Calculated properties

TASK gives S at the Si site near the interface of HfO$_{2}$/SiO$_{2}$ on Si$_{0.75}$Ge$_{0.25}$(001) pseudomorphic to Si (2.5 Å below interface 1 on the Si$_{0.75}$Ge$_{0.25}$ side, top SiO$_{2}$/Si$_{0.75}$Ge$_{0.25}$(001) interface) (remark: one site in one model; one charge is only metastable; includes a wider rearrangement of the stack; the same calculation in HSE06 missed its lab check) a (+2/+1) charge transition level above the VBM of Si$_{0.75}$Ge$_{0.25}$ of -0.19 eV.